DFT results

| Crystal | Symmetry | Method | Remark | Energy of mixing from Rb3CrF6 and Cs3CrF6 in the Fm-3m structure [meV/atom] |
|---|---|---|---|---|
| Cs2RbCrF6 | Fm-3m | hybrid DFT (HSE06) | doubtful: the cell and its end members may not have kept one structure | -28.22 |